Computed values

Compound, System, Method, Nearest-neighbor Mn-Si distance (shortest) [Å], Bader charge qB of the Mn impurity [e], Additional expansion perpendicular to the boundary plane vs. the clean boundary [Å]
Mn-for-Ti substitution at the (101) twin boundary of C54-TiSi₂, "areal solute density 2.49 atoms/nm², lattice parameters ordered a < b < c", r2SCAN, 2.49, 0.25, -0.12